r²SCAN+rVV10 predicts that Li3MoO4(OH) (Cc) has a net magnetization of 0.00 μB per atom.

r2SCAN gives Y2ScTc2Si3 (Cmcm, #63) a net magnetization of 0.00 μB per atom.

r2SCAN predicts that ScP3O9 (R3, #146) has a net magnetization of 0.00 μB per atom.

r2SCAN predicts that LaCo3Ni2 (P6/mmm) (remark: the magnetic order is undecided) has a net magnetization of 0.85 μB per atom.

r2SCAN predicts that NaScCu2P2 (P-3m1, #164) has a net magnetization of 0.00 μB per atom.

r²SCAN+rVV10 gives Cs4OCl2 (C2/m, #12) a net magnetization of 0.00 μB per atom.

PBE predicts that La2MgAl3 (R-3m) has a net magnetization of 0.00 μB per atom.

PBE gives ScCrB4 (Cmmm, #65) a net magnetization of 0.00 μB per atom.

r2SCAN predicts that BaTiSiO5 (Cc, #9) has a net magnetization of 0.00 μB per atom.

r2SCAN predicts that LiPt3BeZn (P3m1) has a net magnetization of 0.00 μB per atom.

r2SCAN gives GaAlW2O8 (Cm, #8) a net magnetization of 0.00 μB per atom.

r2SCAN gives TbRhSi3 (I4mm, #107) (remark: 4f moments left out) a net magnetization of 0.00 μB per atom.

r²SCAN+rVV10 predicts that BaSe (Cmcm) has a net magnetization of 0.00 μB per atom.

r²SCAN+rVV10 predicts that Hg4O (Pmma, #51) has a net magnetization of 0.00 μB per atom.

r2SCAN gives Tl3NbO4 (I-43m) a net magnetization of 0.00 μB per atom.

HSE06 gives CdZr(AsO4)2 (I-4m2, #119) a net magnetization of 0.00 μB per atom.